DFT results

compound, system, method, remark, result
(2×1) Si(100) with one chlorine atom chemisorbed on each atom of the surface dimers, "etch step (*Si)2(*SiCl)Si• + FNO(g) → (*Si)2(*SiCl)SiF + NO(g) (the dangling bond taking F from FNO), 1.18 nm² surface cell", HSE06-D3(BJ)//r2SCAN+rVV10 with a ωB97M-V cluster correction, r2SCAN+rVV10 missed its lab check on barriers; its electronic state is in doubt; no saddle was found; semilocal DFT tends to lower or remove radicals' barriers, "max(E_later − E_earlier) over all pairs of states on the reaction pathway, desorption included 0.07 eV"
F-terminated α-Al2O3(0001) (15.3 F/nm²), "ligand transfer F* + SiCl2(CH3)2 → Cl* + SiFCl(CH3)2, which hands Cl to a top Al atom (originally bonded to 3 O and 3 F), 1.37 nm² surface cell", HSE06-D3(BJ)//r2SCAN+rVV10, r2SCAN+rVV10 missed its lab check on barriers; a surface atom is also pulled from its site; the product has a lower form, largest cumulative energy rise from any state to a later one on the reaction and desorption pathway 3.18 eV
Ru(0001) with 1.0 Cl per nm² on its terrace, "etch step *RuO2 + *Cl → RuO2Cl(g) (the Ru is an adatom, and takes Cl from the terrace), 1.01 nm² cell", RPBE//r2SCAN+rVV10, not checked against measurements; a structure isn't fully relaxed; the open-shell product is less sure, largest cumulative energy rise from any state to a later one on the reaction and desorption pathway 3.46 eV
C penetration into Rh(111), "1.8 C/nm², most stable site at depth ≤ 2.15 Å → most stable site at 2.15–4.3 Å depth", r2SCAN+rVV10 on rescaled rev-vdW-DF2 geometries, the slab may have a lower magnetic state, overall energy barrier without zero-point correction 2.67 eV